First-principles data

crystal & system & theory & remark & Hf 4f7/2 core-level binding energy (CLBE, from the surface's pre-adsorption vacuum level, aligned to one measured peak) [eV] \\
\hline
OH-terminated amorphous SiO₂ (4.1 OH nm⁻²) & Hf atom (in a molecule with no bond to the surface; bonded to 3 N and 5 C) of intact adsorbed HfCp(NMe2)3, adsorbed at an areal density of 0.69/nm² & HSE06 ΔSCF on r²SCAN+rVV10 geometries & its lab check passed, but had no case like this; one small patch, and a learned potential made the glass; the surface is metastable, as it has a lower form; its calibration, in a metal, may not carry over; at best metastable, as a reacted form is lower; less sure for a transition metal in a compound & 21.29 \\
clean monoclinic HfO₂(001) surface & surface Hf atom (bonded to 4 O, and to 2 O of the adsorbate; 0.8 Å below the adsorbate-free surface's top heavy atom) beside reacted acetylacetone (enol) (split into C5H7O2 (on Hf) and H (on O)), adsorbed at an areal density of 0.95/nm² & PBEsol ΔSCF on r²SCAN+rVV10 geometries & its lab check passed, but had no case like this; the surface is metastable, as it has a lower form; its calibration, in a metal, may not carry over; other products may be lower; less sure for a transition metal in a compound & 21.76 \\